Simulation summary

Mg2ZnNiO4 in P4/mmm was studied in DFT-PBE, where its magnetic moment equals 0.0 μB/atom.